{"formula": "C1 La3 Pb1(211)", "sg": "Pm-3m, cubic", "xc": "r2SCAN+rVV10", "specific surface energy [J m-2]": 1.1}
{"formula": "Ba3 Ga3 H1 Si1(112)", "sg": "Imm2, orthorhombic", "xc": "r2SCAN+rVV10", "specific surface energy [J m-2]": 0.6}
{"formula": "Ca1 O4 Pt3(221)", "sg": "Pm-3n, cubic", "xc": "r2SCAN+rVV10", "specific surface energy [J m-2]": 1.8}
{"formula": "Th5Sn4", "sg": "P63/mcm", "case": "(0001) surface", "xc": "PBE", "specific surface energy [J m-2]": 1.2}